At the PBEsol on HSE06 geometries level, La on Zr's site next to a vacancy of O in monoclinic ZrO2 (P21/c) (charge -2, spin 1/2, on the O site with 3 Zr at a mean 2.09 Å, about C1 symmetry, nucleus: Zr with 6 O at 2.16 to 2.46 Å, with the most spin) (remark: hardly checked against measurements for such a metal; the orbital term is left out, and may be large; the isotropic part lacks core polarization) shows an axial ⁹¹Zr hyperfine coupling b (A∥ = a + 2b) of 11.0 MHz.